Computed values

HSE06 with spin-orbit coupling predicts that Li3Y2P3 [R-3m, No. 166] has a calculated band gap of 0.24 eV.